Simulation summary

1. KTlSeO3 (P-3m1): DFT (r2SCAN) K 3p PDOS per atom integrated over occupied states 6.0, occupied K 3p band center relative to the valence band maximum -11.93 eV, Tl 6s PDOS per atom integrated over occupied states 1.9, occupied Tl 6s band center relative to the valence band maximum -3.58 eV, Tl 6p PDOS per atom integrated over occupied states 0.6, occupied Tl 6p band center relative to the valence band maximum -2.34 eV